Computed values

Task: estimate the LDA+SOC result for an ultrathin sheet of HfSnS₂Te₂ in P2/m, no. 10 (number of layers: 1).
Answer: DOS within ~0.2 eV of EF 0.175 states/eV per atom

Q: What does PBEsol give for the (001) surface of AuAg in Pmma (10.0 Å film)?
A: The DOS within ~0.2 eV of EF is 0.288 states/eV per atom.

Q: What does HSE06 give for a (101̄0) thin film of copper diselenide (CuSe₂) (roughly 10 Å in thickness, outermost Se sites occupied by S)?
A: The DOS within ~0.2 eV of EF is 0.415 states/eV per atom.

Q: What does PBEsol give for Sc₅Pt₄Sn in P4/mmm, no. 123?
A: The DOS within ~0.2 eV of EF is 0.644 states/eV per atom.

Task: estimate the HSE06 result for the (101) surface of Hf₅Rh₄Zn in P4/mmm, no. 123 (12.9-Å-thick slab).
Answer: DOS within ~0.2 eV of EF 0.540 states/eV per atom

Q: What does r²SCAN give for a (101) thin film of Mg₅Y (thickness ≈ 13 Å, indexed as {301} in the underlying tetragonal cell, Ca substituted for the outermost Mg)?
A: The DOS within ~0.2 eV of EF is 0.777 states/eV per atom.

Q: What does LDA give for the (101̄0) surface of Ni₂Cu₇ in P3̄1m, no. 162 (7.5-Å-thick slab)?
A: The DOS within ~0.2 eV of EF is 0.638 states/eV per atom.

Q: What does HISS give for a (112̄0) thin film of RhCo₃Pt (roughly 8 Å in thickness, outermost Rh sites occupied by Cu)?
A: The DOS within ~0.2 eV of EF is 0.153 states/eV per atom, the spin polarization near the Fermi level is 60.41 % and the maximum site-projected spin moment is 2.318 μ_B.

Q: What does v2-sregTM give for a (100) thin film of Sc₂Zn₂Sn (roughly 10 angstroms thick, using the ordered phase's crystallographic axes)?
A: The DOS within ~0.2 eV of EF is 0.686 states/eV per atom.

Task: estimate the HSE06 result for Sc₄RuCo in I422, no. 97.
Answer: DOS within ~0.2 eV of EF 0.651 states/eV per atom

Q: What does r²SCAN give for the (100) surface of LuCuAs₂ in P4/nmm, no. 129 (3.8-Å-thick slab) (remark: doubtful)?
A: The DOS within ~0.2 eV of EF is 0.141 states/eV per atom.

Q: What does MGGAC give for YFe₂BSi in I4mm, no. 107?
A: The DOS within ~0.2 eV of EF is 0.528 states/eV per atom, the spin polarization near the Fermi level is 36.97 % and the maximum site-projected spin moment is 2.338 μ_B.